HSE06 hybrid DFT gives InAl2P2Sb [I-4m2] a calculated VBM–CBM gap of 1.6 eV.
DFT (PBEsol) predicts that HfAu6Ga [P4/mmm] has an electronic density of states near the Fermi level (within about 0.2 eV) of 0.422 states/eV per atom, a Voigt–Reuss–Hill shear modulus of 15.51 GPa, a VRH Young's modulus of 44.97 GPa, an elastic stiffness constant C11 of 160.5 GPa, an elastic stiffness constant C12 of 145.2 GPa and an elastic stiffness constant C13 of 144.3 GPa.
DFT (PBEsol) predicts that HgCu [R-3m] has a cell volume per atom of 16 Å³ per atom.
PBEsol+SOC predicts that FeGa [Pm-3m] (on the lattice of FeAl) has an electronic density of states near the Fermi level (within about 0.2 eV) of 1.149 states/eV per atom, a highest spin moment of any atom of 0.711 μ_B and a highest atom-resolved orbital moment m_L in absolute value of 0.038 μ_B.
r2SCAN meta-GGA gives Ag2CuMg [Pmm2] an electronic density of states near the Fermi level (within about 0.2 eV) of 0.271 states/eV per atom, an average Fermi velocity of 10.93 10⁵ m/s, a Voigt–Reuss–Hill shear modulus of 22.95 GPa, a VRH Young's modulus of 63.48 GPa, a ħω_p (directional average) of 8.040 eV and a direction-averaged resistivity scaling figure of merit (ρ_0λ) of 9.218 10⁻¹⁶ Ω m².
PBEsol+DMFT gives TaTiC2 [Pmmn] a calculated VBM–CBM gap of 0.0 eV.
PET-OMat-S (machine-learned potential) predicts that AlB3P2As2 [P3m1] (+1% biaxial strain in the (0001) plane) has a lowest optical-branch frequency at the BZ center (negative for an imaginary mode) of 74.65 cm^-1.
DFT (PBEsol) gives Cs2CaCd2S4 [C2/m] a static ε_r of 12.